Calculated properties

Formula & Space group & Case & Theory & Remark & Result \\
\hline
Al2 O6 Sr1 Th1 & No. 125 & - & r²SCAN & - & density 7.23 g/cm³; energy above competing phases 29 meV/atom; cohesive energy 6.75 eV/atom \\
Ti8Os4Ir8Ge3Si5 & R3m & - & r²SCAN & - & calculated least direct gap 0.67 eV \\
Ag2Al6AsP3S4 & Pmc21 & - & HSE06 with spin-orbit coupling where it matters, at 300 K & - & density-of-states mass of the holes in HSE06 0.97 mₑ \\
B3 C1 Sc2(11$\bar{2}$1) surface & No. 191 & - & GGA-PBEsol & - & surface energy 2.79 J/m² \\
MgZn2As2 & P-3m1 & interstitial H & the study of a defect (r2SCAN, against HSE06's band edges) & - & defect's formation energy in mid-gap, under the growth that favours it 1.80 eV \\
B2 Ca2 S5(001) surface & No. 15 & - & r²SCAN & - & surface energy 0.46 J/m² \\
ordered Sr$_{0.75}$Ca$_{0.25}$O & No. 221 & - & r²SCAN & - & volume 16.4 Å³ per atom \\
Ti3Fe3Al2 & R-3m & - & r²SCAN & - & bulk modulus 126 GPa \\
Cu2 Hg1 Sn1 Te4 & No. 31 & - & r2SCAN+rVV10 & - & net magnetic moment 0.00 μB per atom \\
Cs2Zn3S4 & Ibam & P on S's site & r2SCAN, against HSE06's band edges & - & defect's donor level, below the conduction-band bottom 2.76 eV; dopant acceptor level above the valence-band top 1.53 eV; defect's deepest level, from the nearer band edge 1.53 eV \\
Ba1 N2 Si1 & No. 64 & B-for-Si substitution & the study of a defect (r2SCAN, against HSE06's band edges) & - & dopant's formation energy in mid-gap 1.56 eV \\
Ca7 F48 Li1 Te8(001) surface & No. 107 & - & r²SCAN & may be polar & surface energy 0.20 J/m² \\
Hf4 Mo1 Te4 & No. 87 & - & r²SCAN & - & shear modulus 37 GPa; Young's modulus 94 GPa \\
KCuIr2S4 & R3m & - & HSE & - & net magnetic moment 0.00 μB per atom \\
Ca1 In1 P1 Te1 & No. 186 & - & r2SCAN+rVV10 & - & formation energy -0.91 eV per atom \\
Sc2GeSe & R-3m & - & r²SCAN & - & bulk modulus 80 GPa \\
AgMg15O16 & I4/mmm & - & r²SCAN & the magnetic order is undecided & net magnetic moment 0.03 μB per atom \\
Pb1 Pt8 & No. 162 & - & r²SCAN & - & density 20.31 g/cm³; energy above competing phases 72 meV/atom; cohesive energy 5.36 eV/atom; states at Fermi level 1.25 per eV per atom \\
Cu6 Ga6 Hf1(101) surface & No. 71 & - & r²SCAN & on the HfCu2Ga2 side of (101), nearest to Cu and Hf & barrier to splitting adsorbed NH3 in r2SCAN 0.93 eV; transition-state energy for splitting NH3 in r2SCAN -0.4 eV; energy of NH3's fragments side by side in r2SCAN -1.37 eV \\
As4 Au2 La2 Tb1(001) surface & No. 12 & - & r²SCAN & - & surface energy 0.27 J/m² \\
Fe2 Nd1 Si2 & No. 139 & - & r²SCAN & - & formation energy -0.52 eV per atom \\
Gd3Sb5O12 & I-43m & - & HSE & - & calculated band gap 4.25 eV \\
Cs2 O4 U1(010) surface & No. 65 & - & r2SCAN+rVV10 & - & surface energy 0.11 J/m² \\
Cu3VO4 & I-42m & (112) surface & r2SCAN+rVV10 & - & surface energy 0.64 J/m² \\